First-principles data

With MS-PBEl, we obtain for a (110) slab of tetragonal BaYAg2 (P4/mmm) (10.6 Å thin film) a work function of 2.51 eV.

With PBEsol, we obtain for a (100) slab of tetragonal Nb8Co (I4/mmm) (19.2 Å thin film) a work function of 3.79 eV.

With BEEF-vdW, we obtain for a (10-10) slab of rhombohedral Mg4Rh2PtAu (R-3m) (5.1 Å thin film) a work function of 4.15 eV.

With r²SCAN-L, we obtain for the (010) surface of Sr2CaGa2Ge2 (Immm) (9.2 Å film) a work function of 3.32 eV.

Calculations on a (110) slab of tetragonal Sc2NiIn (P4/mmm) (11.2 Å thin film) with r2SCAN yield a work function of 3.78 eV.

Calculations on an isolated sheet of rhombohedral InSb2Te4 (R-3m) (2 ML) with rev-vdW-DF2 yield a work function of 4.82 eV.

With r2SCAN, we obtain for a (100) slab of orthorhombic ZrMoGe (Pnma) (7.0 Å thin film) a work function of 2.87 eV.

Calculations on a (110) slab of tetragonal TiWN (I4_1md) (7.4 Å thin film) with r²SCAN+SOC yield a work function of 3.58 eV.

Calculations on a (10-10) slab of α-silver aluminate (4.2 Å thin film) with r2SCAN yield a work function of 5.56 eV.

Calculations on a (110) slab of orthorhombic neptunium diantimonide (Cmce) (4.3 Å thin film) with SOGGA yield a work function of 4.04 eV.

Calculations on the (101) surface of Y5Sn3 (I4/mcm) (13.5 Å film) with PBEsol yield a work function of 3.37 eV.

With HSE06, we obtain for a (101) film of Pt4Ag (about 10 Å thick ({531} on the underlying cubic axes), with Ni for the outermost Pt) (remark: doubtful) a work function of 4.51 eV.

With SG4, we obtain for a (110) slab of tetragonal In2GeSTe2 (I4mm) (11.8 Å thin film) a work function of 4.07 eV.

With HSE06, we obtain for a (001) film of Pt2Cu (about 11 Å thick, with Pd for the outermost Pt) a work function of 5.11 eV.

Calculations on the (010) surface of Sc6AsS5 (C2/m) (5.5 Å film) with r²SCAN+rVV10 yield a work function of 2.78 eV.

Calculations on the (100) surface of Zr2Pt2Ga (C2/c) (13.3 Å film) with PBEsol yield a work function of 3.92 eV.

Calculations on a (110) slab of tetragonal Ag4SnSb (P4/mmm) (7.8 Å thin film) with PBEsol yield a work function of 4.49 eV.

Calculations on a (001) slab of orthorhombic SrBiAs (Cmcm) (10.8 Å thin film) with PBEsol yield a work function of 3.64 eV.

With PBEsol, we obtain for a (11-20) slab of hexagonal SrAuAs (P6_3/mmc) (6.7 Å thin film) (remark: doubtful) a work function of 3.95 eV.

Calculations on a (110) slab of tetragonal Y5PtTe4 (I4/mmm) (8.9 Å thin film) with vdW-DF-cx yield a work function of 2.99 eV.

Calculations on a (11-20) slab of trigonal La6RhCo2 (P-31m) (7.0 Å thin film) with PBEsol yield a work function of 2.55 eV.

With r2SCAN, we obtain for a (001) slab of monoclinic Ba2PdGa2 (C2/m) (10.6 Å thin film) a work function of 2.42 eV.

Calculations on the (110) surface of CrTi2Te4 (C2/m) (7.2 Å film) with TASK (remark: doubtful) yield a work function of 4.62 eV.

With r2SCAN, we obtain for a (10-11) slab of hexagonal YCr6Ge6 (P6/mmm) (7.7 Å thin film) (remark: doubtful) a work function of 4.54 eV.

Calculations on a (10-10) slab of hexagonal Sc3IrRh2Sn3 (P-62m) (19.2 Å thin film) with LDA yield a work function of 3.87 eV.

Calculations on a (001) slab of orthorhombic Ti5Co6Zn (Immm) (6.2 Å thin film) with r2SCAN (remark: doubtful) yield a work function of 4.52 eV.

Calculations on a (110) slab of orthorhombic Hf3SiC (Cmcm) (6.5 Å thin film) with HSE06 yield a work function of 3.47 eV.

Calculations on a (110) slab of orthorhombic IrRh (Pmmn) (6.6 Å thin film) with LDA yield a work function of 5.42 eV.

Calculations on a (101) slab of tetragonal Pt4AgCu5 (P4/mmm) (8.1 Å thin film) with r2SCAN yield a work function of 4.81 eV.

With HSE06, we obtain for a (010) slab of monoclinic Sr3In4Al2 (C2/m) (9.7 Å thin film) a work function of 3.62 eV.

Calculations on a (11-20) slab of hexagonal ordered Hf0.25Zr0.5Ti0.25N (P-6m2) (6.2 Å thin film) with r2SCAN yield a work function of 3.77 eV.

With PBEsol, we obtain for a (110) slab of tetragonal V8Co (I4/mmm) (18.5 Å thin film) a work function of 4.92 eV.